A Ga atom (bonded to 6 O; 2.55 Å from the defect) at interstitial H (charge -1; as a hydroxyl; nearest metals Ga at 2.3 Å, Ga at 2.5 Å, In at 2.7 Å, Ga at 2.9 Å and In at 3.1 Å) in amorphous In-Ga oxide (In:Ga = 1:2) was studied in r²SCAN (remark: not checked against measurements; a learned potential made the glass; metals trap two of the electrons, and in HSE06 such forms are almost never as stable as charge +1; without the cell's charged background, about 0.2 eV higher per unit of positive charge; with the core hole its sign may differ), where its initial-state Ga 1s binding energy relative to the average for gallium in the defect-free film equals -0.10 eV and its Ga 1s binding energy shift in the initial-state approximation, relative to the same atom without the defect equals 0.28 eV. an adlayer of atomic Ti on Si/Ti-terminated C54-TiSi2(131) (axes a < b < c) (1.11 nm² cell) was studied in r2SCAN+rVV10//rev-vdW-DF2 (remark: not checked against measurements; the surface itself rearranges; lies above a mixture of thinner and denser layers in rev-vdW-DF2; may include the slab's own magnetism; the program warned about an electronic state), where its integral formation energy per adsorbate at 5.4 nm⁻², Ti(s) reference equals 0.26 eV and its integral formation energy per adsorbate at 7.2 nm⁻², Ti(s) reference equals 0.21 eV. lateral C diffusion within the coincidence-lattice interface of Rh(111) on N-terminated TiN(111) (16:13 heterointerface supercell, azimuthal angle 13.9°, misfit strain of -0.4% and -0.4% accommodated in TiN) was studied in r²SCAN (remark: this method missed its lab check; an idealized interface), where its Arrhenius activation energy for diffusion along [-101], including any point-defect formation term equals 1.18 eV, its Arrhenius activation energy for diffusion along [1-21], including any point-defect formation term equals 1.18 eV, its change in diffusion activation energy from bulk to boundary (direction of lowest activation energy) equals -0.43 eV and its segregation-corrected activation energy difference, Q_gb + E_seg − Q_bulk (easiest direction) equals -0.57 eV. Interstitial Ru diffusion in hafnium in P6_3/mmc was studied in optB86b-vdW on r2SCAN geometries (remark: not checked against measurements; a lower path may be missing), where its E_sol of Ru at the highest saddle point (μ_Ru = E_bulk) equals 1.88 eV. Within LAK ΔSCF on r2SCAN geometries, an In atom (with a share of the trapped electrons; neighbours O at 2.05, 2.10, 2.15 and 2.22 Å; nearest metal In at 2.81 Å; 5.82 Å from the defect) at an O vacancy holding one H (charge -1; as H on metal; the missing O was bonded to 2 Ga and 1 Zn; nearest metals Ga at 1.8 Å, Zn at 2.0 Å, Ga at 2.8 Å, Zn at 3.1 Å and Zn at 3.6 Å) in amorphous InGaZnO4 of low density (5.24 g/cm³) (remark: not checked against measurements; a learned potential made the glass; it may ionize in a larger cell; metals trap two of the electrons, and in HSE06 such forms are almost never as stable as charge +1; without the cell's charged background, about 0.2 eV higher per unit of positive charge) is found to have an In 3d chemical shift in binding energy, referenced to the average of all In sites in the defect-free film of -0.79 eV. Within RPBE//rev-vdW-DF2, the surface reaction cyclo[C(C(C)(CH3))CHCHC(CH3)CHCH](a) → cyclo[C(C(C)(CH3))CHCHC(CH2)CHCH](a) + H(a) on the Ru(0001) facet is found to have a forward activation barrier from the adsorbed reactant of 0.69 eV. An O-on-Se substitution (O_Se) in cristobalite-like germanium diselenide in I-42d (under the most favourable growth conditions for the dopant, Δμ_O = -2.82 eV and Δμ_Se = -0.42 eV relative to the elemental phases) was studied in r2SCAN+rVV10 with HSE06 band edges (remark: the defect may not keep this charge in a larger cell; not checked against measurements), where its ΔE_f(q = +1) with the Fermi energy at the VBM equals 0.99 eV. An Al atom (in C4H10Al; bonded to 2 C, and to O of the surface) of reacted AlEt3 (split into C4H10Al (on O) and C2H5 (on Si)) on dehydrated amorphous SiO2 surface exposing strained silicon atoms and bearing 1.4 free OH groups per square nanometer (adsorbed at an areal density of 0.69/nm²) was studied in r2SCAN ΔSCF on r2SCAN+rVV10 geometries (remark: its lab check passed, but had no case like this; one small patch, and a learned potential made the glass; the surface is metastable, as it has a lower form; its calibration, in a metal, may not carry over; other products may be lower), where its Al 2p3/2 core-electron binding energy (CEBE) from the adsorbate-free substrate's vacuum level on a scale anchored to one measured line equals 79.38 eV. [Ni(C3H2O4)2(H2O)2]²⁻(aq) (octahedral, triplet, ligand bound by 4 carboxyl O; ligand, in any protonation state: malonate) was studied in ωB97M-V/SMD//B3LYP-D4 with 12 explicit outer waters, where its total outer-water charge (IAO) equals -0.43 e. A surface Si atom (bonded to Si and 2 Ge, and to O of the adsorbate; level with the adsorbate-free surface's top heavy atom) beside reacted benzaldehyde (turned into C7H7O (with H from the slab, on Si)) on Si0.5Ge0.5(100)-(2×1) with the dangling bond of every dimer atom saturated by one H (adsorbed at an areal density of 0.82/nm²) was studied in r2SCAN+rVV10 (remark: one random arrangement of the alloy; other products may be lower), where its silicon–silicon bond length equals 2.36 Å, its shortest Si–Ge bond length equals 2.41 Å, its longest Si-Ge bond distance equals 2.46 Å and its interatomic distance of the Si-O bond (substrate to adsorbate) equals 1.65 Å. the (111) trimolybdenum silicide surface in Pm-3n (outer planes as cut: Si/Mo3/Si/Mo3 at depths of 0.0/0.7/1.4/2.1 Å) was studied in rev-vdW-DF2 (remark: not checked against measurements), where its γ_surf (at mid-range chemical potentials) equals 2.97 J m⁻², its γ_surf (Si-poor limit) equals 3.02 J m⁻² and its γ_surf (Si-rich limit) equals 2.93 J m⁻². The reaction B2H6 → H* + B2H5* (dissociative adsorption) on clean tungsten (110) surface (lateral cell area of 1.13 nm²) was studied in rev-vdW-DF2//r2SCAN+rVV10 (remark: not checked against measurements; other bonds change too), where its reaction energy relative to the separated reactants equals -2.02 eV.